Computed values

Within GGA-PBE, CsOs2S6 (Fd-3m, cubic) is found to have a lattice constant a of 12.16 Å, a density of 5.210 g/cm³ and a mean distance to the nearest neighbour of 2.487 Å.
Within MACE-MPA-0 (machine-learned potential), Ti2AgZn (P4/mmm, tetragonal) is found to have a lowest optical phonon at the zone centre (negative if imaginary) of 95.14 cm⁻¹.
ScIn2GaN4 (P3m1, trigonal) (under biaxial strain of -2.4% in the (0001) plane) was studied in WC, where its hole mass (harmonic mean over directions) equals 0.566 m_e.
Within r2SCAN+D3(BJ), Sb4STe5 (Pm, monoclinic) (remark: doubtful: it includes the strain energy of another functional's geometry) is found to have a formation energy of -0.14 eV per atom.
Within rev-vdW-DF2, HfSSe (P3m1, trigonal) (under biaxial strain of +3% in the (0001) plane) (remark: without LO-TO splitting) is found to have a highest zone-center phonon of 276 cm⁻¹.
VCoB2 (I-4m2, tetragonal) was studied in PET-MAD-S 1.6 (machine-learned potential), where its volume equals 8.3 Å³ per atom.
Within SevenNet-0 (machine-learned potential), Ti3Hf2C2N3 (Cm, monoclinic) (under biaxial strain of -4.5% in the (010) plane) is found to have an energy relative to the unstrained cell of 67.71 meV/atom and a mean in-plane stress, positive in tension of -24.32 GPa.
Within GGA-PBE, rutile WO2 is found to have a density of states within about 0.2 eV of the Fermi level of 0.308 states/eV per atom.
Within DFT-LDA, SrBaHfZrO6 (P4/mmm, tetragonal) is found to have a calculated band gap of 3.24 eV.
CuSeO4 (Cmcm) (-0.75% uniaxial strain along [100]) was studied in SevenNet-0 (machine-learned potential), where its energy relative to the unstrained cell equals 0.220 meV/atom and its uniaxial stress, positive in tension equals -0.742 GPa.
Within MACE-MPA-0 (machine-learned potential), Zn2SeS (P6_3mc, hexagonal) (50% unlike-species pairs, P3m1 ordering) is found to have an energy relative to the P3m1 order with 25% unlike pairs of -2.692 meV/atom.
Within HSE06+D3(BJ), Ba2SnTiO6 (Amm2, orthorhombic) (uniaxial strain ∥ [001]: +0.5%) is found to have a calculated smallest direct gap of 4.309 eV.